First-principles data

interstitial-type O defect near the boundary of non-crystalline Al2O3 on non-crystalline In3GaZn2O8, 1.5 Å into the amorphous Al2O3 from interface 2, bonded to 2 O at charge +2, bonded to 2 Al + 1 Ga at charge -2 | HSE06 hybrid DFT (remark: one site in one model; its depth differs with its charge; this method missed its lab check) | transition level above valence band of amorphous In3GaZn2O8 (+1/0): 0.87 eV | transition level below conduction band of amorphous In3GaZn2O8 (+1/0): 1.39 eV | transition level above valence band of amorphous Al2O3 (+1/0): 1.31 eV | transition level below conduction band of amorphous Al2O3 (+1/0): 4.13 eV
interstitial-type O defect near the boundary of non-crystalline HfO2 on non-crystalline In3GaZn2O8, 0.8 Å into the amorphous HfO2 from interface 2, bonded to 3 Hf + 1 Zn at charge 0, bonded to 3 Hf + 1 Zn at charge -2 | r2SCAN meta-GGA (remark: one site in one model; the same calculation in HSE06 missed its lab check) | transition level above valence band of amorphous In3GaZn2O8 (0/-2): 0.97 eV